Simulation summary

We ran r2SCAN on FeB-type GeZr and found that its K0 is 132 GPa.